Simulation summary

Within r2SCAN+rVV10, vacancy-compensated Mg-doped Pca2₁ Hf0.5Zr0.5O2, Mg on 3.12% of cation sites and vacancies on 1.56% of O sites ((111) film, in-plane biaxial strain -1%, a single quasi-random Zr16Hf15MgO63 configuration) is found to have a volume per cation site of 33.16 Å3, a mean polar off-site displacement of the anion sublattice from fluorite of 0.278 angstrom and a half the trace of the in-plane stress tensor (tensile positive) of -3.5 GPa.